DFT results

formula & case & functional & remark & result \\
\hline
amorphous O-Zn-Sn (20 at.% Zn and 20 at.% Sn, balance O) & Ti_{Sn}, site average & HSE06 hybrid DFT & this method missed its lab check; a learned potential made the glass & vertical level above valence band (charge +1 to 0) 2.02 eV; vertical level below conduction band (charge +1 to 0) 0.49 eV \\
amorphous Te0.81Se0.14Ge0.05 & - & r2SCAN+rVV10 & a learned potential made the glass & density 5.537 g/cm³; Young's modulus 18.614 GPa; mean coordination 2.283; mean bond length 2.749 Å; formation energy 0.087 eV/atom \\
amorphous O-Ga (40 at.% Ga, balance O) & P_{Ga}, site average & HSE06 hybrid DFT & this method failed its lab check; a learned potential made the glass; only 2 of 6 sites gave a value & transition level above valence band (+2/+1) 3.96 eV; transition level below conduction band (+2/+1) -0.18 eV; transition level above valence band (+1/0) 2.33 eV; transition level below conduction band (+1/0) 1.45 eV \\
amorphous silicon boron aluminum lanthanum oxynitride (B/(Si+B+Al+La) = 0.11, Al/(Si+B+Al+La) = 0.1, La/(Si+B+Al+La) = 0.07, N/(N+O) = 0.38) & - & r2SCAN+rVV10 & a learned potential made the glass & harmonic heat capacity (100 K) 0.209 J/(g K); harmonic heat capacity (150 K) 0.344 J/(g K); harmonic heat capacity (200 K) 0.463 J/(g K); harmonic heat capacity (250 K) 0.564 J/(g K); harmonic heat capacity (300 K) 0.650 J/(g K); harmonic heat capacity (400 K) 0.781 J/(g K) \\